r²SCAN+rVV10 gives half-Heusler PbNiZr(1 1 0) (no spin) a surface energy of 2.04 J/m².

r²SCAN+U predicts that Ti2MnZnO6 (#146) has a theoretical least direct gap of 2.30 eV.

r²SCAN+U gives MgFeGaO4 (Imma) a density of 4.78 g/cm³ and an energy above competing phases of 38 meV/atom.

r²SCAN+rVV10 predicts that γ-Zn3P2O8 has an energy of formation of -2.16 eV per atom. In the lab, Zn3P2O8 (phase not stated) shows a formation enthalpy of -2892 kJ/mol (298 K).

r²SCAN+rVV10 predicts that half-Heusler TiFeTe has a theoretical band gap of 1.29 eV.

the Wannier-Mott model (on r²SCAN's masses and permittivity) predicts that FeSi2 (#64) (remark: by the Wannier-Mott model) has a theoretical binding energy of the exciton that the optical gap counts of 0.01 eV.

r²SCAN predicts that CoTm2Si2 (#12) has an energy of formation of -0.80 eV per atom.

HSE06 gives ordered CdTe0.2S0.8 (#82) a theoretical band gap of 1.90 eV. As measured, CdTe0.2S0.8 (alloy, wurtzite, P63mc) has an optical gap of 2.0 eV (film, direct allowed transition, optical transmission).

r²SCAN gives ordered CaTe0.25S0.75 (#221) a net moment of 0.00 μB per atom.

r²SCAN predicts that AlNi2Tb2 (#65) has a volume of 19.2 Å³ per atom.

HSE06 predicts that ScBiO4 (#13) has a theoretical least direct gap of 2.61 eV.

r²SCAN+rVV10 predicts that TlNa2Sb4 (#55) has a volume of 30.7 Å³ per atom.

r²SCANh gives NbBi7Lu8O32 (#5) an energy of formation of -2.32 eV per atom.

r²SCAN predicts that Zr4CuP (P4/mcc) has a volume of 18.9 Å³ per atom.

r²SCAN+rVV10 predicts that OsIrSb4C6O6F26 (#1) has a density of 3.85 g/cm³, an energy above competing phases of 112 meV/atom and a cohesive energy of 4.48 eV/atom.

PBEsol predicts that Sr5Nb5O17 (Immm) has a net moment of 0.00 μB per atom.